First-principles data

Crystal & Symmetry & Theory & Remark & Result & experiment \\
\hline
potassium tin iodide & P4/mbm, no. 127 & r²SCAN+rVV10 & - & theoretical density 4.06 g/cm^3; formation energy with respect to competing phases 51 meV atom⁻¹; atomization energy per atom 2.67 eV atom⁻¹ & - \\
EuZnSn & P63/mmc & r2SCAN meta-GGA & - & G 31.9 GPa; Young's modulus 77 GPa & - \\
Sr4Cr5O9 & Cmmm, no. 65 & r2SCAN meta-GGA & - & largest local moment 2.76 μB; magnetisation μ0M 0.00 T; energy change from FM to the most stable non-FM ordering -321 meV per magnetic atom & - \\
LiCaBi & P-62m, no. 189 & DFT (PBE) & - & ΔHf -0.82 eV atom⁻¹ & - \\
Ca6FeN5 & P63/mcm, no. 193 & r2SCAN meta-GGA & - & ΔHf -0.95 eV atom⁻¹ & - \\
Mg5Be3B12 & P2/m, no. 10 & DFT (PBE) & - & ΔHf -0.07 eV atom⁻¹ & - \\
AgMgAlF6 & Pmma, no. 51 & r2SCAN meta-GGA & - & theoretical density 4.22 g/cm^3; formation energy with respect to competing phases 23 meV atom⁻¹; atomization energy per atom 4.73 eV atom⁻¹ & - \\
Hf2BSe MAX phase & - & DFT (PBE) & - & volume 17.0 Å^3/atom & - \\
EuRh2Si2 & I4/mmm, no. 139 & r2SCAN meta-GGA & - & K0 122 GPa & - \\
Y2BeO4 & Pnma, no. 62 & r2SCAN meta-GGA & - & theoretical density 4.58 g/cm^3; formation energy with respect to competing phases 29 meV atom⁻¹; atomization energy per atom 6.93 eV atom⁻¹ & - \\
Cs3CuC4 & R-3m, no. 166 & r2SCAN meta-GGA & - & theoretical density 3.49 g/cm^3; formation energy with respect to competing phases 252 meV atom⁻¹; atomization energy per atom 4.34 eV atom⁻¹ & - \\
MnF3 & Pm-3m & HSE06 hybrid DFT & - & calculated band gap 0.57 eV & - \\
Rb3LiSb4O12 & R3, no. 146 & r2SCAN meta-GGA & - & theoretical density 4.74 g/cm^3 & - \\
CeOs3IrB4 & P2, no. 3 & DFT (PBE) & - & largest local moment 0.32 μB; magnetisation μ0M 0.02 T; magnitude of the spin polarization at the Fermi level 40 %; energy change from FM to the most stable non-FM ordering 0.0 meV per magnetic atom & - \\
V3RuP4 & Cmce, no. 64 & r2SCAN meta-GGA & - & theoretical density 5.87 g/cm^3; formation energy with respect to competing phases 56 meV atom⁻¹; atomization energy per atom 5.03 eV atom⁻¹; DOS at the Fermi level 0.48 per eV per atom & - \\
ditantalum nitride & P-3m1, no. 164 & r2SCAN meta-GGA & - & ΔHf -0.91 eV atom⁻¹ & Ta2N (hexagonal L'3, P63/mmc): formation enthalpy = -64.7 kcal/mol (298 K) \\
NiPd6Tl & P4/mmm, no. 123 & r2SCAN meta-GGA & - & largest local moment 1.10 μB; magnetisation μ0M 0.00 T; magnitude of the spin polarization at the Fermi level 0.0 %; energy change from FM to the most stable non-FM ordering 0.0 meV per magnetic atom & - \\
LiVF3 & R-3, no. 148 & r²SCAN+rVV10 & - & calculated band gap 3.07 eV & - \\
SrB2O3F2 & P21, no. 4 & HSE06 hybrid DFT & - & calculated Eg (direct) 9.48 eV; theoretical density 4.05 g/cm^3; formation energy with respect to competing phases 34 meV atom⁻¹ & - \\
Mn2ZnGa & P4/mmm, no. 123 & r2SCAN meta-GGA & - & magnitude of the spin polarization at the Fermi level 18 % & - \\
Au2P5 & C2/m & r2SCAN meta-GGA & - & theoretical density 6.61 g/cm^3; formation energy with respect to competing phases 1 meV atom⁻¹; atomization energy per atom 3.52 eV atom⁻¹ & - \\
GdPt5 & P6/mmm, no. 191 & DFT (PBE) & - & largest local moment 6.91 μB; magnetisation μ0M 0.73 T; magnitude of the spin polarization at the Fermi level 2 %; energy change from FM to the most stable non-FM ordering 2 meV per magnetic atom & - \\
LiSmO2 & P21/c, no. 14 & HSE06 hybrid DFT & 4f levels left out & calculated Eg (direct) 5.53 eV & - \\
Hf6OsSb2 & P-62m, no. 189 & r2SCAN meta-GGA & - & ΔHf -0.54 eV atom⁻¹ & - \\